DFT-r2SCAN predicts that SSe2Y2 [Cmcm] (calculated at 600 K) has a median phonon MFP for thermal transport of 3.3 nm, a median velocity of the phonons responsible for heat conduction of 2.1 km s⁻¹ and a median phonon lifetime (heat-carrying modes) of 1.8 ps.
DFT-r2SCAN gives Al3Cs2F12Li [R-3m] (calculated at 300 K) a median phonon MFP for thermal transport of 2.6 nm, a median velocity of the phonons responsible for heat conduction of 2.4 km s⁻¹ and a median phonon lifetime (heat-carrying modes) of 1.1 ps.
r2SCAN+rVV10 predicts that SnSb4Te7 [P-3m1] (at 300 K) has a median phonon MFP for thermal transport of 9.0 nm, a median velocity of the phonons responsible for heat conduction of 1.3 km s⁻¹ and a median phonon lifetime (heat-carrying modes) of 6.9 ps.
DFT-r2SCAN gives zinc indate (ZnIn2O4) [Pnma] (calculated at 600 K) a median phonon MFP for thermal transport of 12 nm, a median velocity of the phonons responsible for heat conduction of 2.5 km s⁻¹ and a median phonon lifetime (heat-carrying modes) of 4.9 ps.
DFT-r2SCAN gives IrMnSiTi [F-43m] (calculated at 600 K) a median phonon MFP for thermal transport of 23 nm, a median velocity of the phonons responsible for heat conduction of 3.0 km s⁻¹ and a median phonon lifetime (heat-carrying modes) of 6.8 ps.
r2SCAN+U predicts that Mg2MnO6Ta [P1] (calculated at 600 K) has a median phonon MFP for thermal transport of 21 nm, a median velocity of the phonons responsible for heat conduction of 3.6 km s⁻¹ and a median phonon lifetime (heat-carrying modes) of 5.2 ps.
DFT-r2SCAN gives RbCuO2 [Cmcm] (at 600 K) a median phonon MFP for thermal transport of 3.2 nm, a median velocity of the phonons responsible for heat conduction of 3.5 km s⁻¹ and a median phonon lifetime (heat-carrying modes) of 0.71 ps.
r2SCAN+rVV10 predicts that CuLiSe4Tl2 [I-4] (calculated at 300 K) has a median phonon MFP for thermal transport of 110 nm, a median velocity of the phonons responsible for heat conduction of 1.5 km s⁻¹ and a median phonon lifetime (heat-carrying modes) of 64 ps.
DFT-r2SCAN predicts that potassium europium double molybdate (KEuMo2O8) [P-1] (calculated at 600 K) has a median phonon MFP for thermal transport of 3.6 nm, a median velocity of the phonons responsible for heat conduction of 2.0 km s⁻¹ and a median phonon lifetime (heat-carrying modes) of 1.6 ps.
DFT-r2SCAN predicts that Mg3O6W [R-3] (calculated at 300 K) has a median phonon MFP for thermal transport of 29 nm, a median velocity of the phonons responsible for heat conduction of 3.4 km s⁻¹ and a median phonon lifetime (heat-carrying modes) of 7.3 ps.
DFT-r2SCAN gives BaMnS5Y2 [I4/mcm] (calculated at 300 K) a median phonon MFP for thermal transport of 11 nm, a median velocity of the phonons responsible for heat conduction of 2.5 km s⁻¹ and a median phonon lifetime (heat-carrying modes) of 4.3 ps.
DFT-r2SCAN gives sulvanite-type copper tantalum sulfide (calculated at 300 K) a median phonon MFP for thermal transport of 74 nm, a median velocity of the phonons responsible for heat conduction of 1.9 km s⁻¹ and a median phonon lifetime (heat-carrying modes) of 23 ps.
r2SCAN+rVV10 predicts that Ba2OS [Pmn21] (at 300 K) has a median phonon MFP for thermal transport of 12 nm, a median velocity of the phonons responsible for heat conduction of 1.8 km s⁻¹ and a median phonon lifetime (heat-carrying modes) of 7.4 ps.
DFT-r2SCAN gives AlCr3Mn2S8 [R-3m] (calculated at 600 K) a median phonon MFP for thermal transport of 64 nm, a median velocity of the phonons responsible for heat conduction of 3.2 km s⁻¹ and a median phonon lifetime (heat-carrying modes) of 14 ps.
r2SCAN+rVV10 gives BaAu2SnSeS3 [P1] (at 300 K) a median phonon MFP for thermal transport of 13 nm, a median velocity of the phonons responsible for heat conduction of 1.2 km s⁻¹ and a median phonon lifetime (heat-carrying modes) of 11 ps.
r2SCAN+rVV10 gives AcITl [R-3m] (calculated at 600 K) a median phonon MFP for thermal transport of 17 nm, a median velocity of the phonons responsible for heat conduction of 1.2 km s⁻¹ and a median phonon lifetime (heat-carrying modes) of 13 ps.
r2SCAN+U predicts that Ba2La2NiO12Te2 [R-3] (calculated at 600 K) has a median phonon MFP for thermal transport of 19 nm, a median velocity of the phonons responsible for heat conduction of 2.7 km s⁻¹ and a median phonon lifetime (heat-carrying modes) of 5.1 ps.
r2SCAN+U predicts that AlCoFeO4 [P4_122] (calculated at 600 K) has a median phonon MFP for thermal transport of 63 nm, a median velocity of the phonons responsible for heat conduction of 4.3 km s⁻¹ and a median phonon lifetime (heat-carrying modes) of 10 ps.
DFT-r2SCAN predicts that Al11O15N [P1] (at 600 K) has a median phonon MFP for thermal transport of 47 nm, a median velocity of the phonons responsible for heat conduction of 6.2 km s⁻¹ and a median phonon lifetime (heat-carrying modes) of 6.4 ps.
DFT-r2SCAN predicts that silver indium tungstate (AgInW2O8) [P2/c] (calculated at 600 K) has a median phonon MFP for thermal transport of 3.9 nm, a median velocity of the phonons responsible for heat conduction of 1.8 km s⁻¹ and a median phonon lifetime (heat-carrying modes) of 2.3 ps.
r2SCAN+U predicts that CrInMnO4 [Imma] (calculated at 300 K) has a median phonon MFP for thermal transport of 180 nm, a median velocity of the phonons responsible for heat conduction of 3.2 km s⁻¹ and a median phonon lifetime (heat-carrying modes) of 52 ps.
DFT-r2SCAN predicts that AsCaP2 [P-1] (calculated at 600 K) has a median phonon MFP for thermal transport of 14 nm, a median velocity of the phonons responsible for heat conduction of 3.0 km s⁻¹ and a median phonon lifetime (heat-carrying modes) of 4.3 ps.
DFT-r2SCAN predicts that Cu2Se2SiTe2Zn [C2] (calculated at 300 K) has a median phonon MFP for thermal transport of 130 nm, a median velocity of the phonons responsible for heat conduction of 2.2 km s⁻¹ and a median phonon lifetime (heat-carrying modes) of 45 ps.
DFT-r2SCAN gives monocelsian (barium aluminosilicate) (calculated at 600 K) a median phonon MFP for thermal transport of 1.8 nm, a median velocity of the phonons responsible for heat conduction of 2.2 km s⁻¹ and a median phonon lifetime (heat-carrying modes) of 1.2 ps.